Computed values

Crystal & Symmetry & Case & Functional & Remark & Result & experimental value \\
\hline
monoclinic Hg3S2Te & Cc & - & Stillinger-Weber (force field) & - & average volume per atom 27.7 Å³ per atom & - \\
tetragonal HgZr & P4/mmm & zirconium-site tantalum (Ta_Zr), sublattice concentration 1/16 & r²SCAN & - & a 3.136 angstrom; unit-cell edge length c 4.271 angstrom; average nearest-neighbor distance at the 12-coordinate dopant site 3.059 angstrom; change in cell volume per atom -0.835 % & - \\
orthorhombic-I HfO2 & Pbca & - & GW (G₀W₀@PBEsol) & - & calculated band gap 5.82 eV & HfO2 (phase not stated): band gap 5.5 eV \\
monoclinic CNbV & C2/m & - & r²SCAN & - & a 10.78 angstrom; lattice constant b 3.018 angstrom; unit-cell edge length c 5.225 angstrom & - \\
Hf3Au2CuAl3 & P-62m & (10-10) surface, 17.5 Å film & r²SCAN & - & surface energy σ 1.99 J/m2 & - \\
A15 IrTi3 & - & iridium-site gold (Au_Ir), sublattice concentration 1/8 & r²SCAN & - & density of states within about 0.4 eV of the Fermi energy 1.228 states/eV per atom & - \\
hexagonal Co6Si4Zr & P-6m2 & neutral silicon-site vacancy (V_Si) (9-fold site), 33-atom supercell & r²SCAN & - & average outward movement of the atoms coordinating the defect site -0.108 angstrom; maximum change in position of a host atom 0.172 angstrom & - \\
monoclinic ordered GeSe0.25Te0.75 & Pm & - & rVV10 & - & calculated band gap 0.48 eV & - \\
tetragonal Ca3La5 & P4/mmm & neutral calcium-site vacancy (V_Ca) (next to 12 Ca), La-rich limit, 32-atom supercell & MS-PBEl & doubtful: it includes the strain energy of another functional's geometry & E_form 1.17 eV & - \\
monoclinic CaHf2Sb4Sr & P2/m & - & HSE06 & doubtful: it includes the strain energy of another functional's geometry & CaHfSb2–SrHfSb2 mixing energy (R-3m endmembers as reference) 5.334 meV per atom & - \\
trigonal Ba3MgNbO9Ta & P3m1 & neutral niobium self-interstitial (Nb_i), 30-atom supercell & r²SCAN & - & total spin moment per cell 3 Bohr magnetons & - \\
(010) monoclinic ordered Sn0.2Ge0.8Te surface & Cm & slab thickness = 4.2 Å & HSE06@PBE & - & calculated direct band gap 0.802 eV & - \\